Calculated properties

zinc oxide, interstitial iron, charge state +3, 5 unpaired electrons, free-carrier scattering neglected, defect concentration 1 × 10²⁰ cm⁻³, T = 300 K, RTA; HSE06 (partly with r2SCAN force constants) + T-matrix and Boltzmann transport (remark: the same calculation in r2SCAN missed its lab check on dopants that give free carriers; the defect's scattering is probably a little low; leaves out scattering by the defect's spin or reorientation); phonon frequency at 50% cumulative lattice thermal conductivity: 1.5 THz; MFP below which phonons contribute 50% of the lattice thermal conductivity: 88 nm
monoclinic hafnium oxide, substitutional manganese impurity at the hafnium site, charge state -2, 5 unpaired electrons, free-carrier scattering neglected, defect concentration 1 × 10²⁰ cm⁻³, T = 300 K, RTA; PBEsol (partly with r2SCAN force constants) + T-matrix and Boltzmann transport (remark: the same calculation in r2SCAN missed its lab check on dopants that give free carriers; the defect's scattering is probably a little low; leaves out scattering by the defect's spin or reorientation; the host's anharmonic force constants fit less well than usual); phonon frequency at 50% cumulative lattice thermal conductivity: 2.1 THz; MFP below which phonons contribute 50% of the lattice thermal conductivity: 38 nm
zinc telluride, substitutional germanium impurity at the tellurium site, BTE-RTA, T = 300 K, q = -2, n_def = 1e20 cm⁻³, carrier-phonon scattering not included; r2SCAN + T-matrix and Boltzmann transport (remark: this method missed its lab check on dopants that give free carriers; the defect's scattering is probably a little low; the change in the bonds probably reaches beyond the atoms calculated); phonon frequency at 50% cumulative lattice thermal conductivity: 0.94 THz; MFP below which phonons contribute 50% of the lattice thermal conductivity: 420 nm
cubic diamond (carbon), interstitial nickel, 1 × 10²⁰ cm⁻³ defects in the +1 charge state, 1 unpaired electron each, at 300 K in the relaxation time approximation, excluding scattering by free carriers; r2SCAN + T-matrix and Boltzmann transport (remark: this method missed its lab check on dopants that give free carriers; leaves out scattering by the defect's spin or reorientation; may not be converged in the phonon mesh; rough, as its electronic state depends on the k-points; rough, as an atom is too loosely held to be harmonic); phonon frequency at 50% cumulative lattice thermal conductivity: 8.3 THz; MFP below which phonons contribute 50% of the lattice thermal conductivity: 120 nm